DFT results

1. tistarite (Ti2O3): HSE06 computed smallest direct gap 0.50 eV